Simulation summary

* Rb3Nd2HoTe6 (rubidium neodymium holmium telluride) [No. 12]: r2SCAN+rVV10 shifted to the HSE06 gap (remark: 4f levels left out) calculated onset above band gap 0.80 eV, onset of direct absorption at 10 per μm 2.83 eV, direct absorption at 589 nm 0.00 per μm, efficiency of an ideal solar cell 0.5 μm thick by direct absorption 5.7 %
* TlBaSrYCu2O7 [No. 6]: r2SCAN shifted to the HSE06 gap calculated onset above band gap 0.59 eV, onset of direct absorption at 10 per μm 3.12 eV, direct absorption at 589 nm 0.00 per μm, efficiency of an ideal solar cell 0.5 μm thick by direct absorption 4.8 %
* Y2Se2S [No. 63]: r2SCAN shifted to the HSE06 gap calculated onset above band gap 1.19 eV, onset of direct absorption at 10 per μm 2.97 eV, direct absorption at 589 nm 0.43 per μm, efficiency of an ideal solar cell 0.5 μm thick by direct absorption 9.2 %
* Tl2SbBr5 [No. 5]: r2SCAN+rVV10 shifted to the HSE06 gap calculated onset above band gap 0.06 eV, onset of direct absorption at 10 per μm 2.14 eV, efficiency of an ideal solar cell 0.5 μm thick by direct absorption 20.3 %
* Rb3BiPu2Se6 (rubidium bismuth plutonium selenide) [No. 12]: r2SCAN+rVV10 shifted to the HSE06 gap calculated onset above band gap 0.14 eV, onset of direct absorption at 10 per μm 4.11 eV, direct absorption at 589 nm 0.00 per μm, efficiency of an ideal solar cell 0.5 μm thick by direct absorption 6.2 %
* Sr2CaP2 [Cmc21]: r2SCAN+rVV10 shifted to the HSE06 gap calculated onset above band gap 0.03 eV, onset of direct absorption at 10 per μm 2.94 eV, direct absorption at 589 nm 0.00 per μm, efficiency of an ideal solar cell 0.5 μm thick by direct absorption 18.7 %
* GaPoCl [No. 58]: r2SCAN+rVV10 shifted to the HSE06 gap calculated onset above band gap 0.04 eV, onset of direct absorption at 10 per μm 2.99 eV, direct absorption at 589 nm 0.00 per μm, efficiency of an ideal solar cell 0.5 μm thick by direct absorption 16.8 %
* Bi4Mn3ScO12 (bismuth manganese scandium oxide) [No. 5]: r2SCAN+U shifted to the HSE06 gap calculated onset above band gap 0.15 eV, onset of direct absorption at 10 per μm 2.42 eV, direct absorption at 589 nm 0.00 per μm, efficiency of an ideal solar cell 0.5 μm thick by direct absorption 13.7 %